When a (112̄0)-oriented surface of trigonal InSnRbCl₆ in P312, No. 149 (film thickness 14.1 Å) is calculated with optB88-vdW, the calculated smallest direct gap is 3.048 eV.

We ran DFT-PBEsol on a (110)-oriented surface of tetragonal WTaGe₂Si₂ in P4/mmm, No. 123 (film thickness 6.9 Å) and found that its surface energy is 2.21 J/m2.

When a neutral Ni-site vacancy (site 3 of 3) in hexagonal SnNi₇ in P6̄m2, No. 187 (calculated in a cell of 24 atoms) is calculated with DFT-PBEsol, the density of states within about 0.4 eV of the Fermi level is 1.436 states/eV per atom, the spin polarisation near the Fermi level is -36.44 %, the net spin moment of the cell is 6.691 μB and the largest spin moment on one atom is 0.580 μB.

When cubic Al₁₂V in Im3̄, No. 204 is calculated with DFT-PBEsol, the volume is 16.3 Å³/atom.

We ran TASK on a film, in (100) orientation, of AgAuPd (about 9 Å thick, orientation given in the ordered crystal's axes, with cadmium in place of the outermost silver) and found that its density of states within about 0.2 eV of the Fermi level is 0.326 states/eV per atom.

When Li substituting for Ni in ZrNi2Si2 in I4/mmm (1 in 10) is calculated with N12 (remark: doubtful: it includes the strain energy of another functional's geometry), the substitution energy is 1.25 eV.

When a (100)-oriented surface of tetragonal CoFeBaP₂ in I4̄m2, No. 119 (film thickness 7.4 Å) is calculated with PET-OMat-S (machine-learned potential), the surface energy is 1.18 J/m2.

When the (11-20) surface of Ba2NiGe in R3m (8.5 Å film) is calculated with WC, the density of states within about 0.2 eV of the Fermi level is 0.888 states/eV per atom.

When a (110)-oriented surface of tetragonal AlSc₂Y in P4mm, No. 99 (film thickness 9.4 Å) is calculated with HSEsol, the work function is 3.13 eV.

We ran DFT-r2SCAN on Zn substituting for Mg (12-fold site) in Mg8YAg4 in C2/m (1 in 16) and found that its density of states within about 0.4 eV of the Fermi level is 0.452 states/eV per atom.

When a (100)-oriented surface of tetragonal Ni₄Co₃V in I4/mmm, No. 139 (film thickness 8.6 Å) is calculated with DFT-PBEsol (remark: doubtful), the surface energy is 2.90 J/m2.

We ran DFT-r2SCAN on a (001)-oriented surface of tetragonal MoNb₂ in I4/mmm, No. 139 (film thickness 9.7 Å) and found that its mean distance to the nearest neighbour is 2.732 Å, its distance between the film's outermost nuclei is 7.937 Å and its shortest distance between two atoms is 2.713 Å.

We ran HISS on a substitutional Cd impurity at the Ga site in a sheet of GaSF (sublattice concentration 1/12) and found that its calculated widest gap near the Fermi level is 4.466 eV, its net spin moment of the cell is 1 μB and its largest spin moment on one atom is 0.294 μB.

When a neutral Y vacancy (site 2 of 3) in Y4As3Te in Pmmm (32-atom cell, from the pure elements) is calculated with DFT (LDA) (remark: doubtful: it includes the strain energy of another functional's geometry), the formation energy is 4.19 eV.

We ran DFT-HSE06 on a (110)-oriented surface of orthorhombic MoV₃ in Cmcm, No. 63 (film thickness 4.9 Å) and found that its calculated band gap is 0.00 eV.

We ran HISS on a neutral Ba-site vacancy in monoclinic Zr₆Ba₂O₁₃ in C2/m, No. 12 (calculated in a cell of 42 atoms) and found that its density of states within about 0.4 eV of the Fermi level is 0.010 states/eV per atom.

We ran HSE12s on a 2D slab of trigonal InSiTe₃ in P3̄1m, No. 162 (2L) and found that its ionization potential is 5.66 eV.

We ran DFT-r2SCAN on WMn2Ga in Fm-3m and found that its density of states within about 0.2 eV of the Fermi level is 0.399 states/eV per atom, its mean Fermi velocity is 3.788 10⁵ m/s, its spin polarisation near the Fermi level is -12.86 % and its largest spin moment on one atom is 3.322 μB.

We ran DFT-HSE06 on tetragonal AuZr₄As in P4/mcc, No. 124 and found that its density of states within about 0.4 eV of the Fermi level is 0.603 states/eV per atom.

We ran DFT (LDA) on a (100)-oriented surface of orthorhombic Al₂GaAs₃ in Pmn2₁, No. 31 (film thickness 8.0 Å) and found that its ionization potential is 5.31 eV.

When CdZn3Se2Te2 in R3m is calculated with DFT-PBEsol, the electron effective mass is 0.07 m_e.

When the (110) surface of ZrAg5 in P4/mmm (8.3 Å film) is calculated with HISS, the density of states within about 0.2 eV of the Fermi level is 0.481 states/eV per atom.

We ran DFT-r2SCAN on YAu6Al in C2/m and found that its formation energy is -0.46 eV/atom.

When a (010)-oriented surface of orthorhombic MgTe in Pmmn, No. 59 (film thickness 21.0 Å) is calculated with DFT-PBEsol, the electron affinity is 3.44 eV.